Simulation summary

| Formula | Symmetry | Case | Theory | Remark | Result |
|---|---|---|---|---|---|
| Al | Fm-3m, no. 225 | randomly distributed substitutional Ge on Al sites, 12.0 defects per 100 lattice sites | r2SCAN on PBEsol geometries | - | g(E_F), electronic density of states per atom at the Fermi level 0.38 states/(eV atom) |
| clean β-Ga2O3(010) surface | - | Cl atom (bonded to 2 Ga of the surface) of reacted Cl2 (split into Cl (on O) and Cl (on Ga)), adsorbed at an areal density of 0.73/nm² | r2SCAN on r2SCAN+rVV10 geometries | the surface is metastable, as it has a lower form; other products may be lower | Bader atomic charge q(Cl) in the electronic ground state -0.55 e; Bader charge on Cl in the core-hole state, including the charge of the hole 0.10 e; adsorbate Bader electron gain in the core-hole state (overstates charge transfer) 0.33 |
| short-circuited TiN(111)/Al0.67Sc0.33N(0001)/TiN(111) capacitor with a wurtzite film and Ti-terminated electrodes | - | 8 cation planes thick, ordered alloy with zigzag chains of the rarer cation, rock-salt TiN strained to fit the film, abrupt single-domain model, polarized from bottom to top, with one added H atom in the layer of cation plane 4 from the bottom, one per 55 Å², neutral cell | PBEsol with a finer k-mesh on r2SCAN+rVV10 geometries | not checked against measurements; the electrode is strained by up to 5.6% | energy to add one H relative to H2 at 0 K, uncorrected 1.15 eV |
| Q³ α-cristobalite SiO2(101) surface (4.9 SiOH nm⁻²) | - | band of the antisymmetric Si-O stretch of O bonded to two Si (one mode per cell) at the reacting site after the step Si-O-H* + HfCl4 → Si-O-HfCl3* + HCl (earlier: SiCl4 binds at O-H and loses Cl as HCl, then H2O replaces the grafted group's Cl with OH, releasing HCl (three times)), simulation cell of 1.6 nm² | DFT (PBEsol) | not checked against measurements; the product may have lower forms | IR intensity per cell with the field normal to the surface 250 km/mol |
| free-standing Hf0.5Zr0.5O2 slab (parent phase: tetragonal P42/nmc, orientation: (110), cation layers: 6) | - | 3.6 × 3.6 × 5.2 Å indexing cell, Hf,Zr alternating planes, 2 N for 3 O, 1× on each face per 26 Å² | PBEsol on r2SCAN+rVV10 geometries | not checked against measurements; the bare film is only metastable; it may have no barrier to the lower form; only metastable | ΔE_rxn for the bare film reacting with NH3 to release H2O, per 3 O exchanged for 2 N (negative = exothermic) 4.536 eV |
| bimolecular gas-phase exchange SiH(CH3)3 + SiCl(CH3)3 → SiHCl(CH3)2 + Si(CH3)4 | - | - | transition-state theory with Eckart tunneling on r2SCAN-D4//ωB97X-D3(BJ) | not checked against measurements | base-10 logarithm of the limiting high-pressure rate constant k_∞ in cm³ molecule⁻¹ s⁻¹ at 100 °C -46.0; base-10 logarithm of the limiting high-pressure rate constant k_∞ in cm³ molecule⁻¹ s⁻¹ at 200 °C -39.5; base-10 logarithm of the limiting high-pressure rate constant k_∞ in cm³ molecule⁻¹ s⁻¹ at 300 °C -35.3; base-10 logarithm of the limiting high-pressure rate constant k_∞ in cm³ molecule⁻¹ s⁻¹ at 400 °C -32.3 |
| pristine Ag(111) | - | ordered monolayer of the carboxylic acid C7HF5O2 (R-COOH → RCOO* + ½ H2, R = pentafluorophenyl), 2.78 molecules/nm², 1 per cell | r2SCAN+rVV10 on rev-vdW-DF2 geometries | not checked against measurements | SAM formation energy per molecule vs the unfunctionalized surface and gas-phase precursor (negative if exothermic) -0.91 eV; Φ_bare 4.53 eV |
| product complex of the gas-phase silylation Co(acac)2 + SiH2Cl2 → Co(SiHCl2)(acac) + Hacac | - | quartet; Hacac: acetylacetone (enol), acac: acetylacetonate | ωB97M-V//ωB97X-D3(BJ) | not checked against measurements | ΔH(298 K) relative to separated reactants 57.7 kJ mol⁻¹ |
| AlN | - | (Li_Al + H_i) complex, charge 0, spin 1/2, about Cs symmetry, nucleus: N with 3 Al at 1.89 to 1.93 Å and 1 Li at 2.10 Å, with the most spin | r2SCAN on HSE06 geometries | - | ¹⁴N nuclear quadrupole coupling constant 5.07 MHz; integrated spin magnetization in the atom's Voronoi volume 0.685 electrons |
| lone tin atom on a free-standing one-layer 1T-TiS2 membrane with one missing S atom in the top face | - | - | RPBE on r2SCAN+rVV10 geometries | the same calculation in r2SCAN+rVV10 missed its lab check | energy of the lowest-energy site referenced to the adatom on the pristine sheet 0.26 eV |
| Si | - | (Au_Si + Li_i) complex, net spin moment: 2 μB for charge 0, 1 μB for charge -1 | r2SCAN meta-GGA | the spin is unsure; this method missed its lab check | acceptor ionization energy (0/-) 0.55 eV; (0/-) charge transition level below the CBM 0.22 eV |
| GaN | - | (Cd_Ga + F_N) complex, charge 0, spin 1/2, about C1 symmetry, nucleus: N with 3 Ga at 1.89 to 1.91 Å and 1 Cd at 2.16 Å, 3.82 Å from the atom with the most spin | r2SCAN on HSE06 geometries | this charge is never the stable one | ¹⁴N nuclear quadrupole coupling constant -0.83 MHz; integrated spin magnetization in the atom's Voronoi volume 0.036 electrons |
| hydroxylated wurtzite ZnO(10-10) with 3.0 singly coordinated (terminal) OH, 3.0 bridging OH and 3.0 H2O per nm² | - | reaction O-H* + AlMe2(OiPr) → O-AlMe(OiPr)* + CH4 (first ligand exchange), surface supercell of 1.34 nm² | r2SCAN+rVV10 | - | Al-O bond length of the newly formed bond in the product 1.67 Å |
| amorphous In-Zn oxide (In:Zn = 5:1) | - | O atom (bonded to 3 In; 3.16 Å from the defect) at an O vacancy (charge +2; the missing O was bonded to 3 In; nearest metals In at 2.3 Å, In at 2.5 Å, In at 3.0 Å, In at 3.6 Å and In at 3.7 Å) | LAK on r2SCAN geometries | such values missed their lab check; a learned potential made the glass; includes a lasting rearrangement of the glass | NQCC C_Q for ¹⁷O 4.82 MHz |
| near-interface In_As in the HfO2/In-terminated InAs(001) system | - | 5.0 Å into the InAs from interface 2, the lower cation-terminated (001) face of InAs against HfO2, at a site bonded to 4 In | HISS | one site in one model; includes a wider rearrangement of the stack; its depth differs with its charge; the same calculation in HSE06 missed its lab check | trap energy E_T − E_V for the +4/+1 transition, with respect to the InAs valence band 0.03 eV |
| HfO2 | Pca21 | Ti on Hf's site next to interstitial H, in its lowest form at each charge | HSE06 hybrid DFT | not checked against measurements | ΔE_form at ε_vol = -1.5% (hydrostatic), q = +1, E_F at VBM -72 meV; ΔE_form at ε_vol = +1.5% (hydrostatic), q = +1, E_F at VBM 53 meV; strain-induced shift in formation energy under -2% in-plane biaxial strain on (001), q = +1, E_F = E_VBM -184 meV; strain-induced shift in formation energy under +2% in-plane biaxial strain on (001), q = +1, E_F = E_VBM 90 meV; strain-induced shift in formation energy for charge state q = +1 with E_F at the valence band maximum, uniaxial stress along [100], ε = -1% -1 meV; strain-induced shift in formation energy for charge state q = +1 with E_F at the valence band maximum, uniaxial stress along [100], ε = +1% -7 meV |